| Compound | Symmetry | System | Functional | Result |
|---|---|---|---|---|
| monoclinic PtPdTe₂Se₂ | P2/m | 1:1 superlattice | PBE+D3(BJ) | mean Te–neighbor distance (3 nearest neighbors) 2.681 angstrom; mean Se–neighbor distance (3 nearest neighbors) 2.560 angstrom |
| orthorhombic Fe₂Co₂PdPtNi₂ | Pmmm | 2:2 superlattice | DFT-PBEsol | magnetic moment 1.4 Bohr magnetons per atom |